Calculations on cubic Ga₃Al (Pm3̄m) with DFT (PBEsol) yield an E_f of 0.03 eV atom⁻¹. With r²SCAN+U, we obtain for monoclinic Cu₂Nb₄O₁₁ (P2₁) a G of 55 GPa. Calculations on ZnO2 (Pa-3) with hybrid DFT (HSE06) yield a calculated lowest direct bandgap of 4.64 eV and a density of 5.55 g cm⁻³. When it is measured, the density is 5.6 g/cm³ (cubic, X-ray density, Z = 4). Calculations on orthorhombic Fe₁₄CoAl (Cmmm) with DFT (r2SCAN) yield a volume of 11.8 Å3/atom. With r²SCAN+DMFT at 600 K with a fixed double counting, paramagnetic, with an assumed rate for phonons, we obtain for cubic TaMnCo₂ (Fm3̄m) (double counting: fixed, bands: r2scan, kelvin: 600) a ρ(T = 600 K) calculated within DMFT of 86 μΩ cm and a thermopower at 600 K from DMFT of -22 uV/K. With r²SCAN+rVV10, we obtain for LaBe2B3O8 (P1) a volume of 8.2 Å3/atom. Calculations on cubic MnHf₄S₈ (F4̄3m) with r²SCAN+rVV10 yield a calculated energy band gap of 0.00 eV. Calculations on trigonal ScSnS₃ (P3₁12) with DFT (r2SCAN) yield a volume of 24.3 Å3/atom. With DFT (r2SCAN), we obtain for a (213̄0)-oriented hexagonal V₂MoN₃ surface (P6̄2m) a surface energy σ of 2.96 J m-2. Calculations on orthorhombic Bi₂SnS₄ (Pnma) with r²SCAN with the gap of HSE06, with independent particles yield an Im(ñ) of the film at 365 nm of 2.65 and a n_film(365 nm) of 4.17. With DFT (r2SCAN), we obtain for KBa3Sn5SbO16 (P21/m) (temperature: 300) a κL,c(300 K) from DFT (r2SCAN) + phonon BTE of 5.09 W/(m K). With DFT (r2SCAN), we obtain for monoclinic Ca₃Ga₄Al₇ (C2/m) an E_f of -0.34 eV atom⁻¹.